Calculated properties

Compound	Space group	Theory	Remark	Spin polarisation in the vicinity of the Fermi level [%]	Largest on-site spin moment [μ_B]
Cu7Ni5	Pmm2	vdW-DF2	doubtful: the run may have ended in a false, metastable or unconverged electronic or spin state	-8.39	0.207